[r²SCAN on r²SCAN+rVV10 geometries] a free-standing (-111) film of 6 cation layers cut from monoclinic (P21/c) ZrO2, with 2 H2O taken up on each face, doped with 2 Y for Zr and 1 O vacancy per 44 Å² cell, dopants in the outermost cation layer (remark: not checked against measurements): dissolution energy of bixbyite Y2O3 with displaced host cations forming monoclinic ZrO2 = -0.158 eV per Y
[LDA on r²SCAN+rVV10 geometries] vacuum-separated HfO2 (111) slab containing 6 cation planes and constructed from the non-centrosymmetric orthorhombic structure (space group Pca2_1), P along c, +P face capped with 1 OH⁻ and −P face with 1 H⁺, 2 Y substituting Hf plus 1 O vacancy per 45 Å² cell, dopants at the film center (remark: not checked against measurements): dissolution energy of bixbyite Y2O3 with displaced host cations forming monoclinic HfO2 = 0.265 eV per Y